Calculated properties

* orthorhombic vanadium disilicide (space group #70): r2SCAN meta-GGA electrical resistivity at 300 K 25.5 μΩ·cm [experiment: VSi2 (P6222): resistivity 66.5 μΩ cm (293 K)]
* trigonal Cu2InPd3 (space group #164): r2SCAN meta-GGA electrical resistivity at 300 K 8.9 μΩ·cm
* tetragonal CuIr2Rh (space group #119): DFT (PBEsol) electrical resistivity at 300 K 12.0 μΩ·cm
* orthorhombic C4HfNb2Ta (space group #25): DFT (PBEsol) electrical resistivity at 300 K 25.4 μΩ·cm
* tetragonal MoSn2 (space group #140): r2SCAN meta-GGA electrical resistivity at 300 K 24.2 μΩ·cm
* rhombohedral CuSr (space group #166): DFT (PBEsol) electrical resistivity at 300 K 11.8 μΩ·cm
* NbTa2Mo3 (space group Amm2): DFT (PBEsol) electrical resistivity at 300 K 6.0 μΩ·cm
* tetragonal CuMo4 (space group #87), lattice parameters set to Mo4Ag values: DFT (PBEsol) electrical resistivity at 300 K 48.5 μΩ·cm
* Ru2Ga3 (space group I4/mmm): r2SCAN meta-GGA electrical resistivity at 300 K 23.9 μΩ·cm
* cubic GaNbTi2 (space group #225): r2SCAN meta-GGA electrical resistivity at 300 K 25.0 μΩ·cm
* tetragonal HfIn3Sc2 (space group #123): r2SCAN meta-GGA electrical resistivity at 300 K 24.0 μΩ·cm
* rhombohedral AlCuSr2 (space group #160): r2SCAN meta-GGA electrical resistivity at 300 K 44.1 μΩ·cm